* O defect in Al$_{48}$N$_{48}$ (−1% strain): HSE (32% exact exchange) with Kumagai-Oba charge correction depth of the thermodynamic transition level ε(+/−) 0.745 eV, effective electron correlation energy U -0.343 eV, optical ionisation energy 2.58 eV
* CdTe containing 10^18.5 Cu atoms/cm³, grown at 700 °C and anion richness 1 (0 = anion-poor, 1 = anion-rich): VASP (PBEsol with hybrid band edges) log10 of the free hole concentration p in cm⁻³ 17.38, acceptor binding energy 0.143 eV, log₁₀(solubility/cm⁻³) 18.90, supersaturation (μ − μ$_{sat}$) -0.0896 eV